Within HISS, the (110) facet of Hf₂ZnIn [P4/mmm] (film thickness 10.7 Å) is found to have a work function φ of 4.13 eV. Within r2SCAN+SOC, the (100) facet of LaRhPF [P4/nmm] (film thickness 3.9 Å) (remark: doubtful) is found to have a work function φ of 3.64 eV. A (100) film of Ca₃Mg₂Al₇ (film thickness ~14 Å, plane indexed on the ordered lattice) was studied in SCAN+rVV10 (remark: doubtful: a label or description may not fit the structure that was computed), where its work function φ equals 3.45 eV. Within vdW-DF2, a sheet of Nb₂WMo₂S₁₀ [Cm] (N = 2 layers) is found to have a work function φ of 6.07 eV. Within DFT-r2SCAN, the (101) facet of MgSc₃Ni₂ [P4/mmm] (film thickness 9.1 Å) is found to have a work function φ of 3.65 eV. The (11-20) surface of Ir3Co [P-6m2] (8.1 Å film) was studied in DFT-PBEsol, where its work function φ equals 4.99 eV. Within DFT-PBEsol, the (001) surface of Co4Ni5 [I4/mmm] (5.2 Å film) is found to have a work function φ of 4.95 eV. The (001) facet of Ti₂IrGe₂ [C2/m] (film thickness 8.4 Å) was studied in DFT-r2SCAN, where its work function φ equals 4.15 eV. The (100) facet of SrRhGe₃ [I4mm] (film thickness 4.4 Å) was studied in DFT (LDA), where its work function φ equals 4.05 eV. The (112̄0) facet of Ru₅Rh [P6̄m2] (film thickness 8.1 Å) was studied in DFT-PBEsol, where its work function φ equals 4.55 eV. The (001) facet of Ni₃Bi₂Te₂ [C2/m] (film thickness 11.5 Å) was studied in DFT-r2SCAN, where its work function φ equals 4.37 eV. Within DFT-HSE06, the (11-20) surface of LaAu4AgGa2 [R-3m] (11.1 Å film) is found to have a work function φ of 4.00 eV. The (101) surface of La2Cu2Ga [P4/mbm] (3.5 Å film) was studied in optB86b-vdW, where its work function φ equals 2.94 eV. Within vdW-DF-cx, the (101̄0) facet of VIr₃ [P6₃/mmc] (film thickness 9.4 Å) is found to have a work function φ of 5.33 eV. The (100) facet of iridium monoboride [Cmcm] (film thickness 6.0 Å) was studied in r2SCAN+SOC, where its work function φ equals 4.97 eV. Within HISS, the (110) facet of Ir₂AuZn₃ [P4/mmm] (film thickness 8.7 Å) is found to have a work function φ of 5.00 eV. The (100) facet of Ti₄Nb₂CN₅ [C2/m] (film thickness 9.1 Å) was studied in DFT-PBEsol, where its work function φ equals 3.33 eV. Within DFT (LDA), the (11-20) surface of Zr4AsN2S [P-6m2] (8.4 Å film) is found to have a work function φ of 3.62 eV. The (010) facet of Ca₂GaSi [Amm2] (film thickness 6.6 Å) was studied in DFT-r2SCAN, where its work function φ equals 3.49 eV. The (111) facet of Ni₃Sb [Pm3̄m] (film thickness 6.4 Å) was studied in DFT-r2SCAN, where its work function φ equals 4.61 eV. Within DFT-r2SCAN, the (101) facet of Gd₂CoAl₄Ge₂ [I4/mmm] (film thickness 8.0 Å) is found to have a work function φ of 3.89 eV. Within vdW-DF2, a (100) film of Sc₂Ni₂In (thickness ≈ 7 Å, indices referred to the ordered cell, Cu substituted for the outermost Ni) is found to have a work function φ of 3.30 eV. Within DFT-PBEsol, a (110) film of Ir₂CoGe₄ (thickness ≈ 10 Å, indices referred to the ordered cell, Si substituted for the outermost Ge) is found to have a work function φ of 4.85 eV. The (110) facet of V₅Al₄ [I4/mmm] (film thickness 6.1 Å) was studied in r2SCAN+D3(BJ), where its work function φ equals 4.60 eV. Within r2SCAN+D3(BJ), the (010) facet of ordered MoSi₀.₅Ge₁.₅ [Cm] (film thickness 9.8 Å) is found to have a work function φ of 4.70 eV. Within DFT-r2SCAN, the (100) facet of LaSc₂Al₂ [P4/mbm] (film thickness 4.3 Å) is found to have a work function φ of 3.82 eV. Within rVV10, a sheet of ordered NiSe₁.₅S₀.₅ [C2/m] (N = 2 layers) is found to have a work function φ of 5.28 eV. The (112̄0) facet of IrCo₃ [P6̄m2] (film thickness 5.2 Å) was studied in DFT-r2SCAN, where its work function φ equals 4.80 eV. The (110) facet of Cu₂HgGeS₂Se₂ [Fmm2] (film thickness 8.4 Å) was studied in DFT-PBEsol, where its work function φ equals 5.46 eV. The (110) surface of InGaAsSb [P4mm] (16.1 Å film) was studied in r2SCAN+SOC, where its work function φ equals 4.33 eV. Within DFT-PBEsol, a (010) film of Y₂ScRh₃ (~14 Å thick ({110} of the parent cubic lattice), outermost Rh replaced by Co) is found to have a work function φ of 3.32 eV. Within DFT-r2SCAN, the (001) surface of BaNiSn [P213] (10.3 Å film) is found to have a work function φ of 3.01 eV.